* orthorhombic Ti$_3$Ru$_4$Al [Pmmm, no. 47], $\mathrm{Pt_{Ru}}$ center (next to 4 Al and 4 Ti), 1 in 16: PBEsol density of states within about 0.4 eV of the Fermi level 0.286 states/eV per atom
* hexagonal ScAuGa [P6$_3$/mmc, no. 194]: LDA density of states within about 0.2 eV of the Fermi level 0.659 states/eV per atom
* Sn$_3$GeS$_4$Se$_4$, neutral $\mathrm{V_{Se}}$ center (site 1 of 4) in a sheet, 36-atom cell: vdW-DF-C09 electron affinity 5.25 eV
* hexagonal LaC$_8$ [P6/mmm, no. 191], (10$\bar{1}$1) face, 6.3 Å film: HSE06 (remark: doubtful: it includes the strain energy of another functional's geometry) surface energy 1.41 J/m²
* Ba2MgF6 [P-3m1], (10-10) surface, 5.0 Å film: r2SCAN+SOC (remark: doubtful: it includes the strain energy of another functional's geometry) surface energy 0.76 J/m²
* tetragonal Ti$_2$TaNbAl$_{10}$Hg$_2$ [P4mm, no. 99], middle pair: mBEEF density of states within about 0.4 eV of the Fermi level 0.526 states/eV per atom
* tetragonal Ca$_3$Ag$_2$ [P4/mbm, no. 127], (100) face, 8.0 Å film: PBEsol surface energy 0.74 J/m²
* tetragonal HfPd$_6$Al [P4/mmm, no. 123], $\mathrm{Zr_{Hf}}$ center, 1 in 4: r2SCAN density of states within about 0.4 eV of the Fermi level 0.403 states/eV per atom